La4Ag3Zn (P4/mmm), at 2 GPa by rev-vdW-DF2 => average DOS within approximately ±0.2 eV of the Fermi level 1.028 states/eV per atom
WRuCo2 (P4/mmm) by hybrid DFT (HSE06) => average DOS within approximately ±0.2 eV of the Fermi level 0.257 states/eV per atom, mean Fermi speed 5.868 10⁵ m/s, Voigt–Reuss–Hill shear modulus 190.5 GPa, E_VRH 478.1 GPa, C11 506.9 GPa, C12 281.3 GPa
ordered FeSn0.5Ge0.5 (Fm-3m) by DFT (r2SCAN) => average DOS within approximately ±0.2 eV of the Fermi level 0.314 states/eV per atom, mean Fermi speed 3.286 10⁵ m/s
LuNi4Al (F-43m) by DFT-PBEsol => average DOS within approximately ±0.2 eV of the Fermi level 0.758 states/eV per atom, Voigt–Reuss–Hill shear modulus 59.97 GPa, E_VRH 160.6 GPa, C11 231.6 GPa, C12 133.7 GPa, C44 68.66 GPa